First-principles data

Calculations on Cs6LiTl5Sn7 in Cm with r²SCAN yield a net magnetic moment μ of 0.0 μB/atom.

Calculations on SrAl2ZrO6 in P-1 with r²SCAN yield a net magnetic moment μ of 0.0 μB/atom.

Calculations on Mn2Ga6P in Cmm2 with r²SCAN yield a net magnetic moment μ of 0.0 μB/atom.

Calculations on SrPtAs2O5 in C2/c with r²SCAN+rVV10 yield a net magnetic moment μ of 0.0 μB/atom.

With r²SCAN, we obtain for Fe4CoB3 in Cmcm a net magnetic moment μ of 1.3 μB/atom.

With r²SCAN+rVV10, we obtain for ScIrS3 in P2_1/m a net magnetic moment μ of 0.0 μB/atom.

Calculations on HgZnSe2 in I-42d with r²SCAN yield a net magnetic moment μ of 0.0 μB/atom.

With optB86b-vdW, we obtain for As2TeSeS in P2_1/c a net magnetic moment μ of 0.0 μB/atom.